Simulation summary

Formula	Symmetry	Case	observed	Method	Result
rutile NbO2	P42/mnm	-	NbO2 (I41/a): band gap 0.88 eV	sX-LDA	calculated band gap 0.00 eV
GaPdLaN	P4/nmm, No. 129	-	-	SCAN	density of states within about 0.4 eV of the Fermi level 0.311 states/eV per atom
Al3CuPtRu	Cmmm, No. 65	1/1 SL	-	PET-OMat-S (machine-learned potential)	formation energy -0.66 eV/atom
AuNi2	P-3m1, No. 164	-	-	PBEsol	net magnetic moment 0.39 μB/atom